TASK on r2SCAN geometries predicts that Se-doped AlN (P63mc, 6.25% of N sites substituted, 3.0×10²¹ cm⁻³) (periodic array of neutral dopants, at the undoped r2SCAN lattice, no spin-orbit coupling) (remark: not checked against measurements; the structure may be peculiar to so small a cell) has a calculated ⟨EIB⟩ − EV of the lowest majority-spin gap impurity band of 0.13 eV, a calculated bottom of the lowest in-gap impurity band (majority spin) above the VBM of -0.28 eV, a calculated upper edge of the lowest majority-spin in-gap impurity band above the VBM of 0.50 eV, an occupancy of the lowest majority-spin impurity band in the band gap of 100 %, a Se weight of the lowest majority-spin impurity band in the band gap of 35 % and a Se-neighbor share of the lowest majority-spin in-gap impurity band of 10 %.